First-principles data

Crystal  Space group  Method  Remark  Result
NdScAs (neodymium scandium arsenide)  I4/mmm  SevenNet-l3i5 (machine-learned potential)  -  G_VRH 32.66 GPa; Young's modulus E in the Hill approximation 84.67 GPa; elastic stiffness coefficient c11 93.01 GPa; elastic stiffness coefficient c12 59.75 GPa; elastic stiffness coefficient c13 45.62 GPa; elastic stiffness coefficient c33 139.5 GPa
Ti2MnIr2CoAl2  P-4m2  MACE-MPA-0 (machine-learned potential)  -  G_VRH 90.81 GPa; Young's modulus E in the Hill approximation 234.5 GPa; elastic stiffness coefficient c11 332.8 GPa; elastic stiffness coefficient c12 84.81 GPa; elastic stiffness coefficient c13 152.9 GPa; elastic stiffness coefficient c33 241.5 GPa
CaK2I4 (calcium potassium iodide)  C2/m  r²SCAN  -  G_VRH 7.26 GPa; Young's modulus E in the Hill approximation 18.19 GPa; ν_H 0.253; longitudinal wave speed c_L in a polycrystal 2.508 km s⁻¹; polycrystalline transverse sound velocity 1.442 km s⁻¹
ZrTi3Si3Ge  Pm  PET-MAD-S 1.6 (machine-learned potential)  -  G_VRH 82.63 GPa; Young's modulus E in the Hill approximation 205.2 GPa; ν_H 0.241; longitudinal wave speed c_L in a polycrystal 6.876 km s⁻¹; polycrystalline transverse sound velocity 4.014 km s⁻¹; Debye temperature Θ_D from the average sound velocity 527.6 K
BaOsGeO6  P312  SevenNet-l3i5 (machine-learned potential)  -  G_VRH 33.07 GPa; Young's modulus E in the Hill approximation 88.44 GPa; elastic stiffness coefficient c11 177.7 GPa; elastic stiffness coefficient c12 101.1 GPa; elastic stiffness coefficient c13 51.47 GPa; elastic stiffness coefficient c33 104.6 GPa
Co-Ni-Cu compound CoNiCu3  Imm2  EAM (force field)  -  G_VRH 62.80 GPa; Young's modulus E in the Hill approximation 162.5 GPa; ν_H 0.294; longitudinal wave speed c_L in a polycrystal 4.915 km s⁻¹; polycrystalline transverse sound velocity 2.656 km s⁻¹; Debye temperature Θ_D from the average sound velocity 391.0 K
Fe-Ni compound Fe7Ni9  I4/mmm  EAM (force field)  not the ground state; doubtful: it relaxed to a cell whose proportions differ from the given one's by over 8%  G_VRH 56.75 GPa; Young's modulus E in the Hill approximation 150.4 GPa; elastic stiffness coefficient c11 168.7 GPa; elastic stiffness coefficient c12 134.1 GPa; elastic stiffness coefficient c13 127.3 GPa; elastic stiffness coefficient c33 176.9 GPa
Ce-Ni-Al-Ga compound CeNiAlGa3  Cmcm  MACE-MPA-0 (machine-learned potential)  -  G_VRH 51.73 GPa; Young's modulus E in the Hill approximation 128.5 GPa; ν_H 0.242; longitudinal wave speed c_L in a polycrystal 4.713 km s⁻¹; polycrystalline transverse sound velocity 2.749 km s⁻¹; Debye temperature Θ_D from the average sound velocity 349.1 K